compound & space group & case & functional & remark & result \\
\hline
orthorhombic SnSiO$_4$ & Cmmm, orthorhombic & - & PBE & - & calculated largest gap near E$_F$ 1.979 eV; calculated electronic gap between occupied and empty levels 1.979 eV \\
trigonal YAl$_3$N$_4$(11-20) surface & P3m1, trigonal & d$_{slab}$ = 4.9 Å & PBE & - & calculated VBM–CBM gap 1.57 eV \\
orthorhombic TiTaAl$_4$(0 1 0) surface & Amm2, orthorhombic & d$_{slab}$ = 7.8 Å & LDA & - & WF 4.50 eV \\
cubic Ti$_4$Co$_7$Ge$_6$ & Im-3m, cubic & - & LDA & - & unit-cell parameter a 7.488 angstrom \\
tetragonal CaCrF$_4$ & I4/mcm, tetragonal & chlorine replacing fluorine, substituted fraction x = 1/16 & LDA & - & calculated largest gap near E$_F$ 1.026 eV; calculated electronic gap between occupied and empty levels 1.026 eV \\
wurtzite GaSb & P63mc & (11-20) surface, 6.5 Å film & PBEsol & - & mean nearest-neighbour distance 2.635 angstrom; film thickness measured between the outermost atomic centers 4.794 angstrom; shortest interatomic distance d$_{min}$ 2.618 angstrom \\
trigonal Ge$_3$Si$_2$C$_3$ & P3m1, trigonal & neutral vacancy on the silicon sublattice (site 2 of 2), 32-atom supercell, referenced to the pure elements & PBE+D3(BJ) & doubtful: it includes the strain energy of another functional's geometry & defect formation enthalpy ΔH$_f$ 0.41 eV \\
trigonal PbZnSSe & P3m1, trigonal & indium replacing lead (4-fold site), substituted fraction x = 1/8 & PBE+D3(BJ) & - & unit-cell parameter a 3.900 angstrom; c 15.17 angstrom; mean dopant-site bond length (CN = 4) 2.654 angstrom; per-atom volume change ΔV/V$_0$ -1.089 % \\